compound & symmetry & system & method & result \\
\hline
Co4O9Rh2(10-14) surface & #165 & without spin polarization & DFT-r2SCAN & surface energy σ 2.28 J/m^2 \\
Al2O6Se & #136 & - & DFT-HSE06 & calculated minimum direct band gap 3.49 eV; calculated band gap with SOC 3.50 eV \\
B2C2Mg3O12Si & #148 & - & DFT-HSE06 & calculated electronic band gap 6.97 eV \\
CdHf2N4Sr & #166 & - & r2SCAN+rVV10 & G 88 GPa; E-modulus 227 GPa \\
FeSbSe & #14 & - & r2SCAN+rVV10 & volume per atom 17.8 Å^3/atom \\
F4FeLi2 & #139 & - & r2SCAN+U & crystallographic density D_x 3.34 g/cm³; formation energy with respect to competing phases 69 meV per atom \\
Cu3O4V & #31 & - & DFT-HSE06 & volume per atom 11.8 Å^3/atom \\
CuK2S2Se2V & #2 & - & DFT-r2SCAN & formation energy -1.13 eV per atom \\
Al2CuGa2 & #139 & - & vdW-DF-cx & formation energy -0.01 eV per atom \\
Fe2K3O4 & #43 & - & r2SCAN+U & G 33 GPa; E-modulus 85 GPa \\
SiP & P42/m & temperature: 300, carriers: holes, doping: 19 & DFT-r2SCAN & calculated band gap of the band structure used 0.56 eV \\
C2CdN4Zn & #24 & - & r2SCAN+rVV10 & volume per atom 14.5 Å^3/atom \\
CsMnO2 & #63 & temperature: 300 & Boltzmann equation in PET-OMat, on a structure that the potential relaxed and DFT didn't & mean frequency-normalised phonon linewidth at room temperature from MLIP-based Boltzmann transport 9.00 % \\
O3Ti2 & #15 & - & r2SCAN+U & maximum magnetic moment on an individual atom 0.63 μ_B; magnetization 0.00 T; energy advantage of parallel spin alignment over the best alternative arrangement -40 meV per magnetic atom \\
RuTe4W2 & #2 & - & DFT-HSE06 & calculated minimum direct band gap 0.58 eV \\
AuS & #12 & - & DFT-r2SCAN & magnetic moment 0.00 μ_B/atom \\
BaGeLa2Te2 & #164 & - & DFT-HSE06 & calculated electronic band gap 0.30 eV \\
AgLiMg3Pd2Sn3 & #156 & - & r2SCAN+rVV10, for the best-conducting or the mean polarisation & first plasmon energy E_p (best-conducting or mean polarisation) 2.25 eV \\
AuS2Y & #166 & carriers: holes & a thermal average over PBEsol's bands (fitted to HSE06's, with spin-orbit coupling) & conductivity effective mass of holes from the HSE06 band structure 0.535 mₑ \\
InO6Sb3 & #14 & - & r2SCAN+rVV10 & formation energy -1.53 eV per atom \\
Ba2BiO6Sb & #148 & - & G0W0@r2SCAN & calculated smallest direct gap from G₀W₀, neglecting the electron–hole interaction 4.39 eV \\
Ba16Ga8Nb7O48Ta & #225 & - & DFT-r2SCAN & volume per atom 13.1 Å^3/atom \\
LiMgScWN4 & Pc & - & DD-r2SCANH with spin-orbit coupling & calculated electronic band gap 3.63 eV \\
trirutile O6Ta2V & - & temperature: 300 & r2SCAN+U & relative weight of four-phonon processes in the scattering of heat-conducting phonons at room temperature (r2SCAN+U Boltzmann transport) 11.1 %; phonon mean free path at 50% cumulative lattice thermal conductivity at room temperature (BTE, r2SCAN+U) 42.7 nm \\
HfO8Pt3 & #10 & - & DFT-r2SCAN & bulk elastic modulus 135 GPa \\
CaHfPt2Sb2 & #115 & temperature: 300 & Boltzmann equation in PET-MAD, on a structure that the potential relaxed and DFT didn't & κ_C/(κ_P + κ_C) at room temperature (phonon BTE, ML potential) 1.30 %; relative weight of the four-phonon channel in the scattering of phonons that carry heat, from MLIP-based Boltzmann transport at room temperature 5.0 %; mean free path above which phonons carry half of the heat at room temperature (Boltzmann transport, machine-learned potential) 53.4 nm; lattice thermal conductivity κ_a at room temperature (Boltzmann transport, ML potential) 3.55 W/m·K; MLIP-based phonon thermal conductivity in the b direction at room temperature from Boltzmann transport theory 3.55 W/m·K; c-axis lattice thermal conductivity at room temperature from the Boltzmann transport equation with a machine-learned potential 3.14 W/m·K \\
Ga2As2HBr & P3m1 & - & HSE06+D3 & calculated minimum direct band gap 1.97 eV; calculated band gap with SOC 1.84 eV; crystallographic density D_x 4.72 g/cm³; formation energy with respect to competing phases 36 meV per atom \\
ternary skutterudite Ge3Ir2S3(10-11) surface & #148 & - & r2SCAN+rVV10 & surface energy σ 1.33 J/m^2 \\
GeMoZr & #64 & - & anisotropic Eliashberg theory in r2SCAN & Tc within anisotropic Migdal-Eliashberg theory at the r2SCAN level 6.2 K \\
Hg2Sn & #164 & - & r2SCAN+rVV10 & transport spin polarization (negative if minority spins dominate) 0.00 %; rms Fermi velocity 12.07 10⁵ m/s; minimum plasma frequency over all directions 7.47 eV; ρλ 10.7 10⁻¹⁶ Ω m²; best-axis resistivity scaling figure of merit ρ_0 × λ 10.2 10⁻¹⁶ Ω m²; worst-axis ρλ product 11.0 10⁻¹⁶ Ω m² \\
Ge2Hf3 & #127 & - & DFT-r2SCAN & volume per atom 18.8 Å^3/atom \\
Ca2CdCl2O2 & #12 & - & DFT-HSE06 & magnetic moment 0.00 μ_B/atom \\